Computed values

With DFT (r2SCAN), we obtain for LaW2SiGeC [#99] (on the lattice of LaCr2SiGeC) an elastic constant C33 of 305.6 GPa, an elastic constant C44 of 112.7 GPa, a Poisson's ratio (Hill average) of 0.271, a longitudinal speed of sound in a polycrystal of 6.174 km/s, a transverse speed of sound in a polycrystal of 3.463 km/s and an elastic Debye temperature of 461.3 K.
Calculations on CuAu2Sn4 [#166] with DFT (PBEsol) yield an elastic constant C33 of 124.2 GPa, an elastic constant C44 of 22.66 GPa, a Poisson's ratio (Hill average) of 0.392, a longitudinal speed of sound in a polycrystal of 3.332 km/s, a transverse speed of sound in a polycrystal of 1.405 km/s and an elastic Debye temperature of 168.0 K.
Calculations on SrPd2CdAl [#119] (on the lattice of SrPd2GaAl) with hybrid DFT (HSE06) yield an elastic constant C33 of 136.0 GPa, an elastic constant C44 of 25.37 GPa, a Poisson's ratio (Hill average) of 0.406, a longitudinal speed of sound in a polycrystal of 4.114 km/s, a transverse speed of sound in a polycrystal of 1.639 km/s and an elastic Debye temperature of 202.3 K.
Calculations on Ta5Cr4Mo [#123] with DFT (PBEsol) yield an elastic constant C33 of 389.4 GPa, an elastic constant C44 of 50.91 GPa, a Poisson's ratio (Hill average) of 0.366, a longitudinal speed of sound in a polycrystal of 4.935 km/s, a transverse speed of sound in a polycrystal of 2.271 km/s and an elastic Debye temperature of 310.4 K.
Calculations on Mg3Cu2In2 [#166] with DFT (PBEsol) yield an elastic constant C33 of 79.56 GPa, an elastic constant C44 of 24.87 GPa, a Poisson's ratio (Hill average) of 0.345, a longitudinal speed of sound in a polycrystal of 4.057 km/s, a transverse speed of sound in a polycrystal of 1.974 km/s and an elastic Debye temperature of 248.6 K.
With DFT (PBEsol), we obtain for Ba6Bi3O2 [#139] an elastic constant C33 of 57.23 GPa, an elastic constant C44 of 11.17 GPa, a Poisson's ratio (Hill average) of 0.318, a longitudinal speed of sound in a polycrystal of 2.857 km/s, a transverse speed of sound in a polycrystal of 1.475 km/s and an elastic Debye temperature of 149.7 K.
With DFT (r2SCAN), we obtain for TiCu2Al5 [I4/mmm] an elastic constant C33 of 169.8 GPa, an elastic constant C44 of 101.0 GPa, a Poisson's ratio (Hill average) of 0.253, a longitudinal speed of sound in a polycrystal of 7.024 km/s, a transverse speed of sound in a polycrystal of 4.041 km/s and an elastic Debye temperature of 551.1 K.
With DFT (LDA), we obtain for GeS2 [#137] an elastic constant C33 of 36.05 GPa, an elastic constant C44 of 14.98 GPa and a Poisson's ratio (Hill average) of 0.279.